At the HISS level, a regular Si-Si bond with added H and OH near the interface of nitrided SiO2 on Si(001) (1.2 Å from interface 1 on the Si side) (remark: one site in one model; a lower structure may be missing; not checked against measurements) shows a binding energy (positive if bound) relative to a free H atom and a free OH radical (charge 0 before and after) of 5.95 eV, a binding energy (positive if bound) relative to a free H atom and a free OH radical (Fermi level at the VBM of Si) of 5.95 eV, a binding energy (positive if bound) relative to a free H atom and a free OH radical (Fermi level at mid-gap of Si) of 5.95 eV and a binding energy (positive if bound) relative to a free H atom and a free OH radical (Fermi level at the CBM of Si) of 5.95 eV.
At the HISS level, an O vacancy with added H and OH near the interface of amorphous SiO2 on amorphous InGaZnO4 (model 2) (1.7 Å into the amorphous SiO2 from interface 1) (remark: one site in one model; includes a wider rearrangement of the stack; a lower structure may be missing; not checked against measurements) shows a binding energy (positive if bound) relative to a free H atom and a free OH radical (Fermi level at the VBM of amorphous InGaZnO4) of 2.57 eV and a binding energy (positive if bound) relative to a free H atom and a free OH radical (Fermi level at mid-gap of amorphous InGaZnO4) of 6.12 eV.
According to r²SCAN, an O vacancy with added H and OH near the interface of HfO2/SiO2 on Si0.75Ge0.25(001) strained to Si (0.1 Å inside the amorphous SiO₂ layer, measured from interface 1 with the upper (001) face of Si₀.₇₅Ge₀.₂₅) (remark: one site in one model; a lower structure may be missing; not checked against measurements) has a binding energy (positive if bound) relative to a free H atom and a free OH radical (charge 0 before and after) of 6.20 eV, a binding energy (positive if bound) relative to a free H atom and a free OH radical (Fermi level at the VBM of Si0.75Ge0.25) of 6.20 eV, a binding energy (positive if bound) relative to a free H atom and a free OH radical (Fermi level at mid-gap of Si0.75Ge0.25) of 6.20 eV and a binding energy (positive if bound) relative to a free H atom and a free OH radical (Fermi level at the CBM of Si0.75Ge0.25) of 6.20 eV.